First-principles data

PaCu2As2 (space group C2/m) by r²SCAN+rVV10 => atomic volume 18.6 A^3/atom
layered LiTiO2 by r2SCAN meta-GGA => atomic volume 9.1 A^3/atom
ScNb3O6 (space group R-3) by r2SCAN meta-GGA => atomic volume 13.7 A^3/atom
BaO (space group P-6m2) by r2SCAN meta-GGA => atomic volume 20.5 A^3/atom
rhombohedral NaLaSe2 (space group R-3m, #166) by r²SCAN+rVV10 => atomic volume 28.0 A^3/atom
BaLaY4O8 (space group Pmn21) by GGA-PBEsol => atomic volume 14.7 A^3/atom
trigonal Ba4Sc14Zr7C14 (space group P-3, #147) by r2SCAN meta-GGA => atomic volume 21.4 A^3/atom
cubic ScFe (space group Pm-3m, #221) by r2SCAN meta-GGA => atomic volume 17.0 A^3/atom